Computed values

HfTiGe2O8 in P-1
functional: DFT (PBEsol)
energy of mixing from TiGeO4 and HfGeO4 in the P21/c structure: 6.628 meV/atom